When Sn2Ge3SiN8 [Cm] is calculated with r²SCAN, the formation energy is -0.1 eV/atom.
When Nb4RbO5F [P4/mmm] is calculated with r²SCAN, the formation energy is -2.6 eV/atom.
We ran AM05 on Mg6S4SeTe [P3m1] and found that its formation energy is -1.2 eV/atom.
When Pd4Al3Ga [R3] is calculated with PET-MAD-S 1.6 (machine-learned potential), the formation energy is -0.9 eV/atom.